{"compound": "oxygen interstitial (O_i) in a-In-Ga-Zn-O with In:Ga:Zn = 3:1:2", "system": "charge -1, with O bonded to Ga at 1.84 Å, Zn at 1.95 Å, In at 2.15 Å", "method": "DFT (r2SCAN)", "remark": "a learned potential made the glass", "Bader charge of that O [e]": -1.23}
{"compound": "O at an interstitial site in amorphous Ga-Zn oxide (Ga:Zn = 1:5 at. ratio)", "system": "charge -1, with O bonded to Zn at 2.00 Å, Zn at 2.03 Å, Zn at 2.16 Å, Zn at 2.35 Å", "method": "DFT (r2SCAN)", "remark": "a learned potential made the glass", "Bader charge of that O [e]": -1.03}